First-principles data

the surface reaction CH₃C_ads → CH₃_ads + C_ads over Cu(111) was studied in optB88-vdW//rev-vdW-DF2 (remark: not checked against measurements), where its reaction energy (each species adsorbed separately) equals 1.92 eV.
The reaction SiH3(g) + H* → SiH4(g) (abstraction by a radical) at a surface Si atom at a step's edge on H-covered Si(001)-2×1 with unrebonded SB steps (4.73 nm² cell) was studied in r2SCAN+rVV10 (remark: not checked against measurements), where its reaction energy (from the separated reactants to the separated products) equals -0.52 eV, its reaction energy (from the separated reactants to the adsorbed products, before desorption) equals -0.73 eV and its desorption energy of the gaseous product equals 0.21 eV.
Within rev-vdW-DF2, the reaction CH2C(C)CH2* → CH2CCH2* + C* on Mo/N-terminated β-Mo2N(001) (remark: not checked against measurements) is found to have a reaction energy (each species adsorbed separately) of -0.33 eV.
The reaction O-Hf(NEtMe)3* + N2H4 → O-Hf(NEtMe)2(NHNH2)* + HNEtMe (co-reactant's ligand exchange; following O-H* + Hf(NEtMe)4 → O-Hf(NEtMe)3* + HNEtMe; the grafted Hf is bonded to one O and one OH of the surface) on α-cristobalite SiO₂(101) surface with a single-silanol density of 4.9 nm⁻² (1.63 nm² surface cell) was studied in r2SCAN+rVV10 (remark: not checked against measurements; other bonds change too), where its reaction energy (from the separated reactants to the separated products) equals -1.33 eV and its reaction energy (from the separated reactants to the adsorbed products, before desorption) equals -1.24 eV.
Within rev-vdW-DF2, the reaction Ru(cyclo[C(CHCH3)CHCHCHCH])* → Ru* + cyclo[C(CHCH3)CHCHCHCH]* on Al-terminated RuAl(100) (remark: this method puts whole depositions too far uphill) is found to have a reaction energy (each species adsorbed separately) of 0.58 eV.
The reaction [C4H9S]* + Hf(OtBu)4 → OtBu* + [C4H9S]Hf(OtBu)3 (Hf(OtBu)4 = tetrakis(tert-butoxo)hafnium) at a full inhibitor layer of butanethiol (bound by BuSH + OH* → C4H9S* + H2O; 3.3 per nm²) on a-HfO₂ (6.7 OH/nm²) (1.19 nm² supercell) was studied in rev-vdW-DF2//r2SCAN+rVV10 (remark: not checked against measurements; one patch of a glass that a learned potential made; the separated products may be too high), where its reaction energy (from the separated reactants to the separated products) equals 0.37 eV.
Within r2SCAN+rVV10//rev-vdW-DF2, Al(CH₃)Cl* → Al(CH₃)* + Cl* on Mo(111) (remark: this method puts whole depositions too far uphill) is found to have a reaction energy (each species adsorbed separately) of -0.26 eV.
Within HSE06-D3(BJ)//r2SCAN+rVV10, the reaction O-H* + Ru(tmm)(CO)3 → O-Ru(CO)3(tmm·H)* (Ru(tmm)(CO)3 = tricarbonyl(trimethylenemethane)ruthenium) on a-WO₃ surface (4.1 OH nm⁻²) representing the native oxide of tungsten (1.46 nm² supercell) (remark: not checked against measurements; one patch of a glass that a learned potential made) is found to have a reaction energy (from the separated reactants to the adsorbed products) of -1.07 eV.